RhZrAs(010) surface (Pnma, orthorhombic), 3.9 Å film | r2SCAN | workfunction: 4.17 eV
IrRh2Pt (R-3m), (11-20) surface, 8.1 Å film | r2SCAN | workfunction: 4.86 eV
Ce₂LiO₃H(100) surface (Immm, orthorhombic), 8.6 Å film | PBEsol | workfunction: 2.40 eV
NiIrSr₂O₆(100) surface (I4/m, tetragonal), 10.9 Å film | vdW-DF2 | workfunction: 5.47 eV
UOS (P4/nmm), (100) surface, 5.6 Å film | PBEsol (remark: doubtful) | workfunction: 4.27 eV
NbZr₅C₆(010) surface (C2/m, monoclinic), 14.7 Å film | HSE06 | workfunction: 2.98 eV
TiGe, (001) film, about 9 Å thick, with Zr for the outermost Ti | r2SCAN | workfunction: 3.55 eV
YSc2S3 (P-3m1), (11-20) surface, 3.7 Å film | SOGGA | workfunction: 2.90 eV